We ran r²SCAN on B3NbTa (space group Cmcm, No. 63) and found that its modulus of rigidity (G) is 228 GPa and its Young's modulus of elasticity is 546 GPa.